Calculated properties

r2SCAN+rVV10 predicts that a Br atom (no bond to the surface; accepting 2 H bonds from N, accepting 2 H bonds from O) of reacted HBr (split into Br (with no bond to the surface) and H (on O)) on OH/H-terminated AlN(10-10) (one OH on each top-layer Al, one H on each top-layer N) (coverage 1.08 per nm²) (remark: the surface is metastable, as it has a lower form; other products may be lower) has a length of the shortest hydrogen bond accepted from N (H to acceptor) of 2.44 Å, a length of the shortest hydrogen bond accepted from O (H to acceptor) of 1.99 Å and a height relative to the topmost heavy atom of the surface before adsorption of 1.4 Å.